{"compound": "WMnB", "space_group": "Pnma, orthorhombic", "method": "GGA-PBE", "density [g/cm³]": 12.93, "energy above competing phases [meV/atom]": -18, "cohesive energy [eV/atom]": 6.57, "states at Fermi level [per eV per atom]": 0.63}
{"compound": "TaNF", "space_group": "P-6m2, hexagonal", "method": "r²SCAN", "magnetic moment [μB per atom]": 0.00}
{"compound": "MnTaNbO6", "space_group": "P42nm, tetragonal", "method": "r²SCAN+U", "largest atomic moment [μB]": 4.18, "magnetisation [T]": 0.00, "lead of parallel spins over the best other order [meV per magnetic atom]": -6}
{"compound": "ThRhAl2", "space_group": "Cmcm", "method": "r²SCAN", "density [g/cm³]": 8.20, "energy above competing phases [meV/atom]": 44, "cohesive energy [eV/atom]": 5.45, "states at Fermi level [per eV per atom]": 0.62}
{"compound": "MnAu", "space_group": "Pmn21, orthorhombic", "method": "r²SCAN", "volume [Å³ per atom]": 16.3}
{"compound": "layered perovskite LiLaNb2O7", "space_group": "I-4m2, tetragonal", "method": "HSE06", "calculated least direct gap [eV]": 3.32}
{"compound": "BaNd2NiO5", "space_group": "Immm, orthorhombic", "method": "GGA-PBE", "density [g/cm³]": 6.92, "energy above competing phases [meV/atom]": 80}
{"compound": "FeSnF6", "space_group": "P-1, triclinic", "method": "r²SCAN+U", "magnetic moment [μB per atom]": 0.00}
{"compound": "Mn2FeIr4Ga", "space_group": "I4/mmm, tetragonal", "method": "r²SCAN", "magnetic moment [μB per atom]": 0.00}
{"compound": "CaMo2B6", "space_group": "R-3m", "method": "GGA-PBE", "density [g/cm³]": 5.52, "energy above competing phases [meV/atom]": 47, "cohesive energy [eV/atom]": 6.18, "states at Fermi level [per eV per atom]": 0.12}
{"compound": "BaCr2H4O", "space_group": "I4mm", "method": "r²SCAN", "magnetic moment [μB per atom]": 0.00}
{"compound": "Mn3Ga2Al", "space_group": "Cmmm, orthorhombic", "method": "GGA-PBE", "magnetic moment [μB per atom]": 1.23}
{"compound": "KPt2ScO6", "space_group": "P-31m, trigonal", "method": "r²SCAN", "magnetic moment [μB per atom]": 0.00}
{"compound": "Ag3Co2Cl10", "space_group": "R-3, rhombohedral", "method": "r²SCAN+U", "formation energy [eV per atom]": -0.62}
{"compound": "α-MnTe", "space_group": "P63/mmc", "method": "r²SCAN", "density [g/cm³]": 6.19, "cohesive energy [eV/atom]": 3.31, "experiment": "density = 6 g/cm³ (hexagonal, 298 K), cohesive energy = 585 kJ/mol (heats of formation)"}
{"compound": "LiZnPS4", "space_group": "I-4", "method": "r²SCAN", "density [g/cm³]": 2.57, "energy above competing phases [meV/atom]": -11, "cohesive energy [eV/atom]": 3.40}